First-principles data

## ordered YTe₀.₅S₀.₅ [#194], N_{S}, sublattice concentration 1/8
PET-MAD-S 1.6 (machine-learned potential) results
substitution energy: 1.2 eV

## Nb2WReSe8 [Pmm2], In substituting for Re, 1 in 4
MACE-MPA-0 (machine-learned potential) results
remark: doubtful: it includes the strain energy of another functional's geometry
substitution energy: 0.3 eV

## Ag3 Pt2 [#166], Cd_{Ag} (next to 6 Ag and 6 Pt), sublattice concentration 1/21
DFT (r2SCAN) results
substitution energy: -0.6 eV

## Ba5 La3 S8 [#166], Se_{S} (next to 4 Ba and 2 La), sublattice concentration 1/16
BLYP results
remark: doubtful: it includes the strain energy of another functional's geometry
substitution energy: 0.3 eV

## Cd2 Mg2 S5 Zn1 [#44], Te_{S} (site 5 of 5), sublattice concentration 1/15
MACE-MPA-0 (machine-learned potential) results
substitution energy: 1.1 eV

## Cu2 La1 Lu1 O2 Se2 [#99], P_{O}, sublattice concentration 1/8
hybrid DFT (HSE06) results
remark: doubtful: it includes the strain energy of another functional's geometry
substitution energy: 8.0 eV

## P1 Te1 Y2 [#160], Zr_{Y} (3-fold site), sublattice concentration 1/14
DFT (PBEsol) results
substitution energy: 0.8 eV

## Al5 Ni2 Zr1 [#12], Sc_{Zr}, sublattice concentration 1/4
OFR2 results
remark: doubtful: it includes the strain energy of another functional's geometry
substitution energy: 0.4 eV

## Cd3Zn3Se2Te4 [P3m1], Mn substituting for Zn (site 2 of 3), 1 in 9
r²SCAN+rVV10 results
remark: doubtful: it includes the strain energy of another functional's geometry
substitution energy: -0.1 eV

## Au3 Ba2 Si1 [#25], Zn_{Au} (next to 2 Si), sublattice concentration 1/12
DFT (PBEsol) results
substitution energy: 0.6 eV

## ordered RhGe₀.₇₅Si₀.₂₅ [#6], Pb_{Ge} (site 3 of 3), sublattice concentration 1/12
hybrid DFT (HSE06) results
substitution energy: 1.5 eV

## hexagonal tungsten mononitride [#187], Ru_{W}, sublattice concentration 1/18
optB88-vdW results
remark: doubtful: it includes the strain energy of another functional's geometry
substitution energy: 0.2 eV

## C2 Ge1 Si2 Sn1 [#186], As_{Sn}, sublattice concentration 1/8
N12 results
remark: doubtful: it includes the strain energy of another functional's geometry
substitution energy: 1.2 eV

## Ga1 Mg1 Pt2 [#123], Ag_{Pt}, sublattice concentration 1/16
mBEEF results
remark: doubtful: it includes the strain energy of another functional's geometry
substitution energy: 1.7 eV

## α-lead(IV) oxide [#60], S_{O}, sublattice concentration 1/16
DFT (LDA) results
remark: doubtful: it includes the strain energy of another functional's geometry
substitution energy: 2.8 eV

## Co2 Cu5 Pt1 [#65], Ru_{Co} (next to 2 Co and 10 Cu), sublattice concentration 1/8
hybrid DFT (HSE06) results
remark: doubtful: the cell isn't fully relaxed
substitution energy: 1.1 eV

## Al1 Ba3 O5 [#140], Pb_{Al}, sublattice concentration 1/8
hybrid DFT (HSE06) results
substitution energy: 4.8 eV

## cadmium(II) fluoride [#136], Ga_{Cd}, sublattice concentration 1/8
DFT (LDA) results
remark: doubtful: it includes the strain energy of another functional's geometry
substitution energy: -0.7 eV

## 4H-Ge [P63/mmc], Mo substituting for Ge (site 2 of 2), 1 in 32
TM results
remark: doubtful: it includes the strain energy of another functional's geometry
substitution energy: 3.1 eV

## Ag1 Ba4 In1 [#123], Cd_{Ag}, sublattice concentration 1/4
DFT (r2SCAN) results
substitution energy: -0.4 eV

## CaScTiPt2 [I-4m2], Ta substituting for Sc, 1 in 5
DFT (PBEsol) results
substitution energy: 1.1 eV

## Bi1 Pd1 S1 [#198], Br_{S}, sublattice concentration 1/8
r²SCAN+SOC results
remark: doubtful: it includes the strain energy of another functional's geometry
substitution energy: 0.1 eV

## B1 O3 Sb1, Ti_{Sb} in a sheet, sublattice concentration 1/6
hybrid DFT (HSE06) results
substitution energy: -3.6 eV

## Ag2 Mn1 S4 Sn1 [#121], Pb_{Sn}, sublattice concentration 1/4
AM05 results
remark: doubtful: it includes the strain energy of another functional's geometry
substitution energy: 0.5 eV

## ZrSnPt3Se10 [P3m1], Br substituting for Se (site 7 of 10), 1 in 30
r²SCAN+D3(BJ) results
substitution energy: 0.5 eV

## Mg2Si [Fm-3m], Ga substituting for Mg, 1 in 16
optB88-vdW results
remark: doubtful: it includes the strain energy of another functional's geometry
substitution energy: 0.8 eV

## pyrite-type palladium diselenide, Y_{Pd}, sublattice concentration 1/8
r²SCAN+D3(BJ)-ATM+SOC results
remark: doubtful: it includes the strain energy of another functional's geometry
substitution energy: -2.9 eV

## As3 La8 P1 S4 [#166], N_{S} (site 2 of 2), sublattice concentration 1/8
DFT (r2SCAN) results
substitution energy: 2.7 eV

## Al3 As1 P1 Sb1 [#156], Ge_{Sb}, biaxially strained by +2.4% in the ordered crystal's own (0001) plane, 1 out of 4
PBEsol+D3(BJ) results
remark: doubtful: it includes the strain energy of another functional's geometry
substitution energy: 0.8 eV

## α-tellurium dioxide [#92], Ir_{Te}, sublattice concentration 1/8
hybrid DFT (HSE06) results
substitution energy: 2.7 eV

## ordered Sn₀.₃Ge₀.₁Si₀.₆ [#160], In_{Sn} (site 2 of 3), sublattice concentration 1/12
DFT (LDA) results
remark: doubtful: it includes the strain energy of another functional's geometry
substitution energy: 0.4 eV

## Al5 Co1 [#140], Mn_{Co}, sublattice concentration 1/4
hybrid DFT (HSE06) results
remark: doubtful: it includes the strain energy of another functional's geometry
substitution energy: 1.8 eV